First-principles data

| crystal | space group | case | method | calculated band-gap energy [eV] |
|---|---|---|---|---|
| Al₂As₃B | Imm2 | under biaxial strain of +1% in the (100) plane, other dimensions fixed | HSE03 | 1.3 |
| P₂Ta | C2/m | - | HSE06 hybrid DFT | 0.0 |
| FrI₂K | R3̄m | ε_biax = +1.5% in the (0001) plane | r2SCAN meta-GGA | 4.1 |
| Ra2AuInO4 | P4/mmm | -0.75% biaxial strain in the (110) plane | HSE06 hybrid DFT | 2.8 |